First-principles data

| crystal | symmetry | theory | G-modulus [GPa] | E-modulus [GPa] |
|---|---|---|---|---|
| MoIn₂₂ScSe₃₀S₆ | Cm, #8 | r2SCAN+rVV10 | 23 | 59 |
| Mo₁₆Ta₂H₃Te₂₄ | P-1, #2 | r2SCAN | 17 | 45 |
| Ag₂Te₂Se | R-3m, #166 | r2SCAN+rVV10 | 7 | 20 |
| Nb₅Ba₂O₉ | P4/mmm, #123 | r2SCAN | 115 | 289 |
| Mo₃Zn₂O₈ | P6₃mc, #186 | r2SCAN+U+rVV10 | 76 | 202 |
| ZnCdGe₂O₆ | C2/c, #15 | r2SCAN | 47 | 125 |
| PtSr₂ | Fm-3m, #225 | r2SCAN+rVV10 | 15 | 40 |
| AgCr2F7 | C2/c | r2SCAN | 33 | 81 |
| ZnIrSr₂ | R3m, #160 | r2SCAN+rVV10 | 11 | 30 |
| AlGaRh₂ | Fm-3m, #225 | r2SCAN | 98 | 256 |
| AlGa₂Sc | P4/mmm, #123 | r2SCAN | 58 | 142 |
| Sn₂Rb₄Te₇ | C2, #5 | r2SCAN+rVV10 | 5 | 12 |
| CoMnSc | P4₁22, #91 | r2SCAN | 42 | 111 |
| Nb2CoAl3 | P4332 | r2SCAN | 124 | 301 |
| VSc₃O | P4/mmm, #123 | r2SCAN | 58 | 145 |
| GaHf₈CsSi₅Te₂ | Amm2, #38 | r2SCAN+rVV10 | 59 | 147 |